DFT results

Crystal  Symmetry  Case  Method  Remark  Surface energy [J/m²]
modified spinel Mg₂SiO₄(013) surface  -  -  DFT (r2SCAN)  may be polar  1.82
Sc4Nb4F27  P-1  (010) surface  DFT (r2SCAN)  -  0.58
Ti₄Cd₃PbO₁₂(0001) surface  R-3  -  DFT (r2SCAN)  -  0.03
ZnAgTh(10-13) surface  P6₃/mmc  -  DFT (r2SCAN)  -  1.19